## monoclinic Ag2 Au1 [No. 12], (001) plane strained biaxially by -2.25%, remaining dimensions unchanged
HSE06 results
calculated energy gap: 0.00 eV

## tetragonal As4 Hg1 Mg1 Sn2 [No. 82]
PBEsol results
K$_0$: 53 GPa

## trigonal I1 In1 O6 Ra1 [No. 149]
PET-MAD-S 1.6 (machine-learned potential) results
lowest zone-centre optic mode frequency (negative when imaginary): 80.33 1/cm

## monoclinic Mg1 Pb2 Se4 Sn1 [No. 12]
PBEsol results
Debye temperature derived from elastic moduli: 226.1 K